Computed values

According to HSE, CrIn₁₂ (space group #204) (remark: not the ground state) has a density of states within about 0.4 eV of the Fermi energy of 0.406 states/eV per atom, a spin polarization near the Fermi level of -5.54 % and a largest on-site spin moment of 4.334 μ_B. According to vdW-DF-cx, HfZrTi₂As₂ (space group #65) has a density of states within about 0.4 eV of the Fermi energy of 0.599 states/eV per atom.